Computed values

Crystal & Space group & Case & Method & Result \\
\hline
SnAl4Se7 & Pc & In_Sn center & HSE06 & (+1/0) CTL above the VBM 1.15 eV; donor ionization energy (+1/0) 2.06 eV; acceptor ionization energy (0/−1) 1.20 eV; (0/−1) CTL below the CBM 2.01 eV \\
In6Se7 & P21/m & Sb_Se center, Wyckoff 2e, x = 0.24, y = 0.25, z = 0.23 & r2SCAN+rVV10 with HSE06 band edges & acceptor ionization energy (0/−1) 0.00 eV; (0/−1) CTL below the CBM 0.30 eV \\